{"compound": "Mo(110)/a-SiO2/Mo(110) stack with 1.8 extra O atoms per nm²", "system": "Mo atom (bonded to 10 Mo at 2.59 to 3.15 Å; in the electrode's outer plane) in a stack", "method": "LAK ΔSCF on r²SCAN geometries", "remark": "atoms' shifts narrowly missed their lab check; one small model of the interface; the stack has a lower, rebuilt form", "core-level Mo 3d5/2 binding energy (from the Fermi level, calibrated to one measured line) [eV]": 227.87, "core-level Mo 3d binding-energy shift (relative to the mean line inside the electrode) [eV]": -0.25}
{"compound": "Ba-doped SrTiO3 perovskite (3 Ba replacing Sr per 4 f.u.)", "system": "lowest arrangement found, (110) film clamped to the lattice of SrRuO3, space group Pmm2, pseudocubic axes a ≤ b, single domain at 0 K and fixed strain", "method": "r²SCAN+rVV10 with PBEsol's Born charges and ε∞", "remark": "this method missed its lab check; for one orientation of the dopants; the cell is polar, so this may be a frozen ferroelectric's response; omits the quantum motion that keeps real SrTiO3 non-polar", "permittivity between fields of ±1 MV/cm (normal to the film)": 47.7, "polarization induced by 1 MV/cm (normal to the film, in the stiffer sense) [μC/cm²]": 3.61, "energy density stored at 1 MV/cm (normal to the film, in the stiffer sense) [J/cm³]": 1.72}